{"compound": "SrCo2P2N", "space_group": "I4/mmm", "method": "r²SCAN", "N NQCC (absolute value) [MHz]": 2.59, "highest-frequency N NQR line [MHz]": 1.94}
{"compound": "V2Co3Ga2", "space_group": "R-3m", "method": "r²SCAN", "Ga NQCC (absolute value) [MHz]": 15.7, "highest-frequency Ga NQR line [MHz]": 7.86}
{"compound": "MgAu4Al", "space_group": "#12", "method": "r²SCAN", "Al NQCC (absolute value) [MHz]": 3.31, "highest-frequency Al NQR line [MHz]": 0.880}
{"compound": "BaMg2FeH8", "space_group": "#164", "method": "r²SCAN", "Mg NQCC (absolute value) [MHz]": 2.05, "highest-frequency Mg NQR line [MHz]": 0.615, "Vzz(Fe) [×10²¹ V/m²]": -0.57, "EFG asymmetry parameter η at the Fe site": 0.00}